Simulation summary

With r2SCAN meta-GGA, we obtain for TeSe2O6 in P21/c a formation enthalpy of -0.81 eV/atom.

Calculations on Mg2Au3Ag4 intermetallic in #12 with MACE-MPA-0 (machine-learned potential) yield a formation enthalpy of -0.28 eV/atom.

Calculations on Ge5SiC in #44 with optPBE-vdW yield a formation enthalpy of 0.32 eV/atom.

With rMS-RPBEl, we obtain for ordered Ba0.5Sr0.5Cd0.5Hg1.5 in #160 (remark: doubtful: it includes the strain energy of another functional's geometry) a formation enthalpy of -0.42 eV/atom.